Calculated properties

[LDA] HfSn2SiO8 in Immm, no. 71, neutral tin vacancy defect (Vac_Sn), 24-atom supercell: total spin moment ms of the cell = 3.983 μ_B, maximum site-projected spin moment = 0.358 μ_B
[r2SCAN+rVV10] LaAuO3 in P21/m, no. 11, substitutional magnesium on the gold site (Mg_Au), sublattice concentration 1/6: total spin moment ms of the cell = 1 μ_B, maximum site-projected spin moment = 0.162 μ_B
[HSE06] InAl5P2As4 in P3m1, neutral P vacancy (site 2 of 2), 48-atom cell (remark: doubtful): total spin moment ms of the cell = 0.500 μ_B, maximum site-projected spin moment = 0.036 μ_B
[r²SCAN] K2Li2RhO4 in C2/m, no. 12, substitutional fluorine on the oxygen site (F_O) (3-fold site), sublattice concentration 1/16: total spin moment ms of the cell = 3 μ_B, maximum site-projected spin moment = 0.559 μ_B
[LDA+U] nickel orthogermanate in Fd-3m, no. 227, substitutional manganese on the germanium site (Mn_Ge), sublattice concentration 1/8: total spin moment ms of the cell = 35 μ_B, maximum site-projected spin moment = 3.579 μ_B
[MS-B86bl] Mg6TiO8 in Fm-3m, Sb substituting for Mg, 1 in 24 (remark: doubtful): total spin moment ms of the cell = 1 μ_B
[r2SCAN+D3(BJ)-ATM] zinc blende ZnTe, substitutional germanium on the tellurium site (Ge_Te), sublattice concentration 1/16 (remark: doubtful: the moment doesn't fit the electron count, so bands are partly filled on this k-mesh): total spin moment ms of the cell = 0.889 μ_B, maximum site-projected spin moment = 0.175 μ_B
[TASK] ringwoodite (dimagnesium silicate), substitutional cobalt on the magnesium site (Co_Mg), sublattice concentration 1/16: total spin moment ms of the cell = 3.004 μ_B, maximum site-projected spin moment = 2.662 μ_B
[revTPSS] SrBi2HfO6 in R3, no. 146, substitutional lead on the bismuth site (Pb_Bi) (site 2 of 2), sublattice concentration 1/6 (remark: doubtful: the moment doesn't fit the electron count, so bands are partly filled on this k-mesh): total spin moment ms of the cell = 0.894 μ_B, maximum site-projected spin moment = 0.136 μ_B
[PBEsol+SOC] strontium tin oxide in Imma, no. 74, substitutional cerium on the strontium site (Ce_Sr), 25% Ce doping (remark: doubtful: the moment doesn't fit the electron count, so bands are partly filled on this k-mesh): total spin moment ms of the cell = 0.911 μ_B, maximum site-projected spin moment = 0.869 μ_B, max. abs. orbital moment on a single atom = 0.710 μ_B
[LDA] K3YCl6 in R-3, neutral Cl interstitial, 30-atom cell: total spin moment ms of the cell = 1 μ_B, maximum site-projected spin moment = 0.451 μ_B
[r2SCAN+rVV10] elpasolite-type K2LiFeF6, neutral lithium self-interstitial (Li_i), 30-atom supercell: total spin moment ms of the cell = 14 μ_B, maximum site-projected spin moment = 4.054 μ_B